Calculated properties

* rhombohedral K1 O2 Yb1 (space group R-3m, no. 166), lattice parameters set to RbYbO2 values: DFT-HSE06 (remark: 4f levels left out) theoretical lowest direct band-gap energy E_dir 5.013 eV
* cubic Ba2 Cu1 Ir1 O6 (space group Fm-3m, no. 225): DFT (LDA) near-Fermi-level density of states (DOS, window half-width ≈ 0.2 eV) 1.165 states/eV per atom
* orthorhombic Ga5 Hf3 (space group Pmmm, no. 47): DFT-PBEsol near-Fermi-level density of states (DOS, window half-width ≈ 0.2 eV) 0.470 states/eV per atom
* tetragonal As1 Pb1 Pd5 (space group P4/mmm, no. 123), (001)-plane biaxial strain: -0.8%: DFT-PBEsol mean atomic volume 16.3 Å3/atom